First-principles data

compound; space group; theory; result
Ca6ZrO8; Fm-3m; Boltzmann equation in r2SCAN; "share of the lattice thermal conductivity that is tunnelling between modes at 300 K by the Boltzmann equation in r2SCAN 5.56 %; ratio of the best direction's lattice thermal conductivity to the worst's at 300 K by the Boltzmann equation in r2SCAN 1.00; lattice thermal conductivity in r2SCAN at 300 K in the worst direction 7.50 W/(m K); mean width of the phonons, as a share of their frequency, at 300 K by the Boltzmann equation in r2SCAN 1.94 %; mean lattice thermal conductivity at 300 K by the Boltzmann equation in r2SCAN 7.47 W/(m K)"
BaTa2O6; P-31m; Boltzmann equation in r2SCAN; "share of the lattice thermal conductivity that is tunnelling between modes at 300 K by the Boltzmann equation in r2SCAN 8.06 %; ratio of the best direction's lattice thermal conductivity to the worst's at 300 K by the Boltzmann equation in r2SCAN 2.12; lattice thermal conductivity in its worst direction at 300 K by the Boltzmann equation in r2SCAN 1.84 W/(m K); mean width of the phonons, as a share of their frequency, at 300 K by the Boltzmann equation in r2SCAN 2.88 %; mean lattice thermal conductivity at 300 K by the Boltzmann equation in r2SCAN 3.22 W/(m K); mean lattice thermal conductivity in r2SCAN at 300 K in grains of 20 nm 2.01 W/(m K)"
Mg2InSbN4; Pmn21; Boltzmann equation in r2SCAN; "share of the lattice thermal conductivity that is tunnelling between modes at 300 K by the Boltzmann equation in r2SCAN 0.24 %; ratio of the best direction's lattice thermal conductivity to the worst's at 300 K by the Boltzmann equation in r2SCAN 1.63; lattice thermal conductivity in its worst direction at 300 K by the Boltzmann equation in r2SCAN 37.32 W/(m K); mean width of the phonons, as a share of their frequency, in r2SCAN at 300 K 0.4 %; mean lattice thermal conductivity in r2SCAN at 300 K 48.79 W/(m K)"
YZnPO; R-3m; Boltzmann equation in r2SCAN; "share of the lattice thermal conductivity that is tunnelling between modes at 300 K by the Boltzmann equation in r2SCAN 2.19 %; ratio of the best direction's lattice thermal conductivity to the worst's at 300 K by the Boltzmann equation in r2SCAN 1.62; lattice thermal conductivity in r2SCAN at 300 K in the worst direction 6.06 W/(m K); mean width of the phonons, as a share of their frequency, at 300 K by the Boltzmann equation in r2SCAN 2.01 %; mean lattice thermal conductivity at 300 K by the Boltzmann equation in r2SCAN 8.55 W/(m K)"
Ba3Nb4O12; Im-3m; Boltzmann equation in r2SCAN; "share of the lattice thermal conductivity that is tunnelling between modes at 300 K by the Boltzmann equation in r2SCAN 7.14 %; mean width of the phonons, as a share of their frequency, at 300 K by the Boltzmann equation in r2SCAN 1.82 %"
Lu3Sb5O12; I-43m; Boltzmann equation in r2SCAN; "share of the lattice thermal conductivity that is tunnelling between modes at 300 K by the Boltzmann equation in r2SCAN 40.86 %; ratio of the best direction's lattice thermal conductivity to the worst's at 300 K by the Boltzmann equation in r2SCAN 1.00; lattice thermal conductivity in its worst direction at 300 K by the Boltzmann equation in r2SCAN 1.25 W/(m K); mean width of the phonons, as a share of their frequency, at 300 K by the Boltzmann equation in r2SCAN 5.50 %; mean lattice thermal conductivity at 300 K by the Boltzmann equation in r2SCAN 1.25 W/(m K); mean lattice thermal conductivity in r2SCAN at 300 K in grains of 20 nm 0.877 W/(m K)"
orthorhombic yttrium pentaphosphate; -; Boltzmann equation in r2SCAN; "share of the lattice thermal conductivity that is tunnelling between modes at 300 K by the Boltzmann equation in r2SCAN 26.87 %; mean width of the phonons, as a share of their frequency, at 300 K by the Boltzmann equation in r2SCAN 2.20 %"
Na2Zn2Si2O7; Ama2; Boltzmann equation in r2SCAN; "share of the lattice thermal conductivity that is tunnelling between modes at 300 K by the Boltzmann equation in r2SCAN 13.97 %; ratio of the best direction's lattice thermal conductivity to the worst's at 300 K by the Boltzmann equation in r2SCAN 1.37; lattice thermal conductivity in r2SCAN at 300 K in the worst direction 2.17 W/(m K); mean width of the phonons, as a share of their frequency, at 300 K by the Boltzmann equation in r2SCAN 2.93 %; mean lattice thermal conductivity at 300 K by the Boltzmann equation in r2SCAN 2.59 W/(m K)"